DFT results

Task: estimate the PET-OMAD-S (machine-learned potential) result for NiTi (P21/m).
Answer: wavenumber of the lowest-lying optical phonon at the Brillouin zone centre (negative if imaginary) 156.7 cm^-1

Task: estimate the r²SCAN result for K2CaCl4 (C2/m) (remark: without LO-TO splitting).
Answer: highest optical phonon frequency at Γ 252 cm^-1

Q: What does PBEsol give for CsLiTe (P4/nmm)?
A: The ΔH_f is -1.08 eV/atom.

Task: estimate the HSE06+D3(BJ) result for ZrPt2SSe5 (P3m1) (+0.75% uniaxial strain parallel to [0001]).
Answer: calculated energy band gap 0.00 eV

Task: estimate the HSE06 result for Al2Ga2TiO8 (C2/m).
Answer: calculated energy band gap 4.40 eV

Task: estimate the HSEsol result for Ga6P3SbAs2 (Cm).
Answer: hole conductivity effective mass (directional harmonic mean) 0.211 m_0 and mixing energy relative to Ga2PAs and Ga2PSb in the Cm structure 13.37 meV per atom

Task: estimate the HSE06 result for K2Mg3SnP4 (C222).
Answer: calculated energy band gap 1.81 eV

Task: estimate the HSE06 result for CrSn2 (P6222) (remark: not the ground state).
Answer: calculated energy band gap 0.00 eV

Q: What does PET-OMAD-S (machine-learned potential) give for Sr3Ga2SnPb (Imm2)?
A: The bulk modulus K is 34 GPa.

Q: What does AM05 give for KTaO3 (Pm-3m) (+3.6% shear strain between [110] and [001])?
A: The strain energy is 5.273 meV per atom and the shearing stress is 3.758 GPa.

Q: What does HISS give for Ba4SbSe2Br (I4/mmm) (remark: doubtful)?
A: The effective mass of electrons is 0.37 m_0.

Task: estimate the PBEsol result for MgMn3SeTe3 (C2).
Answer: D_calc 4.791 g/cm^3, mean nearest-neighbor separation 2.584 Å, a 8.592 Å, b lattice parameter 12.26 Å, c 4.285 Å and lattice parameter β (conventional cell) 90.82 °

Task: estimate the r²SCAN result for Fe2CoGe (P4/mmm).
Answer: ΔH_f -0.06 eV/atom

Q: What does WC give for K2TiH6 (P-62m)?
A: The V/N is 11.1 Å3/atom.

Task: estimate the r²SCAN result for V3Ru (Immm).
Answer: ΔH_f -0.34 eV/atom

Q: What does CAM-B3LYP give for Sr2CrNbO6 (C2/m) (+1% uniaxial strain parallel to [010]) (remark: not the ground state)?
A: The V/N is 12.3 Å3/atom.

Task: estimate the HSE06 result for Al4NPAs2 (P-42m) (+2% biaxial strain in the (001) plane).
Answer: a 5.382 Å, c 5.178 Å, D_calc 3.352 g/cm^3, mean nearest-neighbor separation 2.166 Å, shortest N–neighbor distance in the first coordination shell 2.020 Å and maximum first-shell bond length around nitrogen 2.020 Å

Q: What does SevenNet-l3i5 (machine-learned potential) give for La2CuGe (Fm-3m)?
A: The V/N is 25.5 Å3/atom.

Task: estimate the PET-OMat-S (machine-learned potential) result for Ca3YLu2Ir6 (Cmmm).
Answer: V/N 19.6 Å3/atom

Task: estimate the r²SCAN result for CsClI6 (R-3m).
Answer: ΔH_f -0.68 eV/atom

Task: estimate the r2SCAN+D3(BJ) result for InSiTe2S (C2).
Answer: V/N 28.3 Å3/atom

Q: What does PBEsol give for Rh3PdGa2 (P2/m)?
A: The ΔH_f is -0.46 eV/atom.

Q: What does AK13 give for BiRhI6 (C2)?
A: The calculated energy band gap is 1.42 eV.

Q: What does PET-OMat-S (machine-learned potential) give for Hg2Zn3SSe4 (R3m)?
A: The bulk modulus K is 50 GPa.